Crystal & Symmetry & System & Functional & Remark & Result & measured \\
\hline
A15 V$_3$Si & - & neutral silicon-on-vanadium antisite (Si$_{\mathrm{V}}$), 32-atom cell, V-rich & PBEsol & - & formation energy 1.83 eV & - \\
RuCo5 & C2/m & (100) surface, 6.1 Å film & PBEsol & - & surface energy 2.65 J/m² & - \\
(10$\bar{1}$0)-oriented LiC$_6$ surface & P6/mmm, No. 191 & 3.7 Å film & r2SCAN & doubtful: it includes the strain energy of another functional's geometry & surface energy 3.78 J/m² & - \\
Ta$_3$Ge$_2$Si$_4$ & C2, No. 5 & neutral germanium-on-silicon antisite (Ge$_{\mathrm{Si}}$) (next to 2 Ge, 7 Si and 5 Ta), 27-atom cell, from the pure elements & PBE & - & formation energy 0.41 eV & - \\
Sc$_2$InGaO$_6$ & R3, No. 146 & substitutional lead impurity at the gallium site (Pb$_{\mathrm{Ga}}$), 1 in 4 & LDA & - & net spin moment of the cell 1 μB; largest spin moment on one atom 0.394 μB & - \\
GaSBr & Pmmn, No. 59 & two-dimensional crystal, 1 layer & rev-vdW-DF2 & - & electron affinity 5.14 eV & - \\
TiPt$_2$S$_2$Se$_4$ & P3m1, No. 156 & - & optB88-vdW & doubtful: it includes the strain energy of another functional's geometry & formation energy -0.70 eV per atom & - \\
WGeSi & Cmcm, No. 63 & - & LDA & - & lowest optical phonon at the zone centre (negative if imaginary) 127.8 cm⁻¹ & - \\
(101)-oriented CuO surface & P4$_2$/mmc, No. 131 & 7.6 Å film & PBEsol & - & work function 5.41 eV & CuO (tenorite, C2/c): work function 5.3 eV \\
rhombohedral GeBiSbTe4 & R3m, No. 160 & free-standing 2D crystal, 2L & PBEsol & doubtful: it includes the strain energy of another functional's geometry & cleavage energy 0.16 J/m² & - \\
Zn & - & thin film exposing the (0001) face, about 7 Å thick & PBEsol & - & computed band gap 0.00 eV & - \\
TaSiC$_2$ & R3m, No. 160 & - & PBE & - & density of states within about 0.4 eV of the Fermi level 0.345 states/eV per atom & - \\
YScIn$_2$AlN$_5$ & Imm2, No. 44 & - & LDA & doubtful: it includes the strain energy of another functional's geometry & energy of mixing from Sc2In2AlN5 and Y2In2AlN5 in the Imm2 structure -0.384 meV/atom & - \\
MgCdZn$_4$O$_6$ & P3m1, No. 156 & - & SevenNet-0 (machine-learned potential) & - & bulk modulus 118 GPa & - \\
Al$_3$GaPSb$_3$ & Amm2, No. 38 & - & PBEsol & - & mean distance from Al to its 4 nearest neighbours 2.599 Å & - \\
PtSeTe & P3m1 & (11-20) surface, 5.9 Å film & PBE & - & mean distance to the nearest neighbour 2.539 Å; distance between the film's outermost nuclei 3.696 Å; shortest distance between two atoms 2.454 Å & - \\
(11$\bar{2}$0)-oriented PbGeCSi surface & P3m1, No. 156 & 7.6 Å film & PBEsol & - & surface energy 0.80 J/m² & - \\
SrCaSbI & P4/mmm, No. 123 & - & r2SCAN+D3(BJ) & - & lowest optical phonon at the zone centre (negative if imaginary) 37.42 cm⁻¹ & - \\
(100)-oriented In$_4$GaPAs$_4$ surface & I$\bar{4}$m2, No. 119 & 6.3 Å film & PBEsol & - & mean distance to the nearest neighbour 2.557 Å; distance between the film's outermost nuclei 4.825 Å; shortest distance between two atoms 2.457 Å & - \\
Li2RhPtGa4 & R-3m & neutral C interstitial, 32-atom cell, from the pure elements & LDA & doubtful: it includes the strain energy of another functional's geometry & formation energy 2.86 eV & - \\
(100)-oriented NiFe surface & Pmmn, No. 59 & 6.3 Å film & r2SCAN & doubtful: it includes the strain energy of another functional's geometry & surface energy 2.38 J/m² & - \\
ScAlO$_3$ & R3c, No. 161 & - & PBEsol & - & elastic constant C13 99.54 GPa; elastic constant C33 251.1 GPa; elastic constant C44 104.1 GPa; Poisson's ratio (Hill average) 0.269; longitudinal speed of sound in a polycrystal 8.951 km/s; transverse speed of sound in a polycrystal 5.029 km/s & ScAlO3 (Pnma): transverse speed of sound 4.86 km/s (polycrystal, bulk density 4.15 g/cm3); ScAlO3 (perovskite, Pnma): longitudinal speed of sound 10.08 km/s (isotropic aggregate) \\
TaGa$_3$ & - & thin film exposing the (100) face, about 10 Å thick, with Pd for the outermost Ga & revPBE & - & density of states within about 0.2 eV of the Fermi level 0.718 states/eV per atom & - \\
(010)-oriented HfMo surface & Cmmm, No. 65 & 7.4 Å film & optB86b-vdW & doubtful: it includes the strain energy of another functional's geometry & surface energy 2.00 J/m² & - \\